DFT results

[transition-state theory on optB88-vdW//r²SCAN+rVV10 (no better than guessing on published processes)] clean ruthenium (0001) versus OH-terminated amorphous SiO₂ (4.1 OH/nm²), initial uptake of RuO4 after the inhibitor butylphosphonic acid (100 Pa; a full layer wherever it stays), precursor at 10 Pa (remark: r2SCAN+rVV10 missed its lab check on sticking probabilities; first steps on ideal surfaces, not a film's selectivity; one patch of a glass that a learned potential made; the limits are for a further step that takes 1 s or no time; the slab has a lower form; this approach missed its lab check on selectivity; uptake on Ru(0001) may be too low): minimum log10 ratio of the uptake rate on Ru(0001) to that on SiO₂ at 150 °C = 1.7, maximum log10 ratio of uptake rates, Ru(0001) over SiO₂, at 150 °C (upper bound) = 9.3